- orthorhombic NaSbSeTe (Pmn21, no. 31), sheet, 1 monolayer: PBE+D3(BJ) mean distance to the nearest neighbour 2.756 Å, height between the outermost atoms 9.515 Å, lattice constant a 4.233 Å, lattice constant b 4.267 Å
- (110) monoclinic CaBrCl surface (P2/m, no. 10), 14.2-Å-thick slab: DFT-PBEsol surface energy 0.29 J/m2
- ScCdInO4 (R3m): MACE-MPA-0 (machine-learned potential) formation energy -2.21 eV/atom
- CuPt-ordered GaAs0.5Sb0.5 (R3m, no. 160), substitutional germanium on the arsenic site, 1 out of 7: BLYP (remark: doubtful) density of states within about 0.4 eV of the Fermi level 0.137 states/eV per atom
- (11-20) trigonal Al2NP surface (P3m1, no. 156), 6.9-Å-thick slab: DFT-r2SCAN ionization energy 5.49 eV
- (100) monoclinic W2TaSi6 surface (C2/m, no. 12), 7.9-Å-thick slab: DFT-r2SCAN work function 4.37 eV
- rhombohedral ordered InAs0.8Sb0.2 (R3m, no. 160): PET-OMAD-S (machine-learned potential) elastic constant C44 20.08 GPa, Poisson's ratio (Hill average) 0.300, Vickers hardness (empirical estimate) 3.417 GPa
- NbReSi4 (C2/m), (100) surface, 11.9 Å film: DFT-PBE surface energy 1.93 J/m2